Calculated properties

compound & symmetry & case & method & calculated minimum direct energy gap [eV] \\
\hline
C$_{16}$H$_6$S$_6$ & C2/c, No. 15 & at 3 GPa & DD-r²SCANH & 2.520 \\